Neutral V$_{\mathrm{Sn}}$ in F5 Sc1 Sn1 (No. 15) (28-atom supercell) was studied in DFT-HSE06, where its computed largest gap near E$_F$ equals 3.859 eV and its computed HOMO-LUMO gap equals 3.859 eV. Ga$_{\mathrm{Ge}}$ in ordered W$_{0.5}$Mo$_{0.5}$Ge$_{0.5}$Si$_{1.5}$ (No. 63) (Ga doping level: 25%) was studied in OFR2, where its density of states within about 0.4 eV of the Fermi energy equals 0.216 states/eV per atom. Within RS-DDH, Mg1 O6 Si1 Y2 (No. 148) is found to have a computed largest gap near E$_F$ of 7.715 eV and a computed HOMO-LUMO gap of 7.715 eV. Ge$_{\mathrm{As}}$ (site 1 of 4) in ordered In$_{0.875}$Ga$_{0.125}$As$_{0.5}$Sb$_{0.5}$ (No. 6) (1-in-8 replacement) was studied in DFT-HSE06 (remark: doubtful: it includes the strain energy of another functional's geometry), where its ΔE$_{sub}$ equals 1.10 eV. Al5 Mn2 (No. 166) was studied in MGGAC, where its density of states within about 0.4 eV of the Fermi energy equals 0.366 states/eV per atom. Neutral V$_{\mathrm{P}}$ in Ba5 P2 Sb1 (No. 69) (32-atom supercell) was studied in DFT-HSE06, where its density of states within about 0.4 eV of the Fermi energy equals 0.517 states/eV per atom. the Cd1 Ra1 Sb2 Sr1(010) surface (No. 36) (film 9.4 angstroms in thickness) was studied in SCAN+rVV10, where its ionization potential (IP) equals 2.53 eV. Within DFT-PBEsol, Co7 Ge3 Si3 Ti4 (No. 160) is found to have a density of states within about 0.4 eV of the Fermi energy of 0.745 states/eV per atom.